Crystal	Space group	System	Theory	Static dielectric constant
Sr3Ga3Ge2SbO14	P321	-1.5% biaxial strain in the (0001) plane	r²SCAN+D3(BJ)	14.9